At the GW (G₀W₀@r²SCAN) level, the (100) surface of Ag2Al2SSe3 in C2, no. 5 (film thickness 10.8 Å) shows a computed energy gap of 3.57 eV.

According to HSE06, the (11-20) surface of SrYZn2Ga2 in P-3m1, no. 164 (film thickness 8.9 Å) has a computed energy gap of 0.00 eV.

According to HSE06, Nb5SiAs2 in I4/mcm, no. 140 has a computed energy gap of 0.00 eV.

According to LDA, the (110) surface of Ti2CoCu in Fm-3m, no. 225 (film thickness 8.4 Å) has a computed energy gap of 0.00 eV.

At the optB88-vdW level, the (001) surface of η-AuSn4 in Ccce, no. 68 (film thickness 6.5 Å) shows a computed energy gap of 0.00 eV.

At the HSE06+D3 level, InSb3Se2Te4 in Pm, no. 6 shows a computed energy gap of 0.65 eV.

At the ωB97X level, BaPdSe2 in Cmcm, no. 63 shows a computed energy gap of 5.11 eV.

According to HSE06, Pd7Cu5 in C2/m, no. 12 has a computed energy gap of 0.00 eV.

At the HSE06 level, HfTiTa2Cr2 in C2/m, no. 12 shows a computed energy gap of 0.00 eV.

At the BEEF-vdW level, the (010) surface of Hf2N2O in P21/m, no. 11 (film thickness 5.1 Å) shows a computed energy gap of 1.36 eV.

According to r²SCAN+rVV10, a sheet of CuBr2 in C2/m, no. 12 (2 layers thick) has a computed energy gap of 0.00 eV.

According to PBEsol, NaSmSe2 in R-3m, no. 166 has a computed energy gap of 0.00 eV.